First-principles data

According to PET-OMat-S+D3(BJ) (machine-learned potential), orthorhombic ordered Zr$_{0.5}$Ti$_{0.5}$O$_2$ in #26 (remark: doubtful: the cell and its end members may not have kept one structure) has an enthalpy of mixing ΔH$_{mix}$ from the Pnma end members TiO$_2$ and ZrO$_2$ of 35.57 meV per atom.